Within PBE0-D3(BJ)//ωB97X-D3(BJ), MoO2ClI → MoO2Cl + I (gas phase) (remark: not checked against measurements) is found to have a bond dissociation energy at 0 K of 2.90 eV.
Within one-shot HSE06 on r2SCAN+rVV10 orbitals and geometries, the 10-cation-layer rutile (P42/mnm) TiO2(001) slab in vacuum (2×2 cell, with 4 H2O taken up on each face per 84 Å² cell) (remark: not checked against measurements; sensitive to the arrangement of H; one-shot gaps come out too wide in this compound; the k-mesh can miss a band edge) is found to have an electron affinity (mean of both faces) of 3.31 eV and a theoretical band gap (counting any surface states) of 4.11 eV.
Within optB88-vdW//rev-vdW-DF2, the reaction Ru(tmm)(CO)3* + O* → Ru(CO)3* + CH2C(CH2)CH2O* on Ru(0001) (tmm: trimethylenemethane) (remark: this method puts whole depositions too far uphill) is found to have a reaction energy (each species adsorbed separately) of 0.17 eV.
Within r2SCAN+rVV10 with HSE06 band edges, H substituting for S in 2H-MoS2 (in the growth that favours it most, with chemical potentials relative to the elements of -0.71 eV for H and -1.49 eV for S) (remark: the defect may not keep this charge in a larger cell; not checked against measurements) is found to have a formation energy with Fermi level at valence band top (charge -2) of 4.62 eV.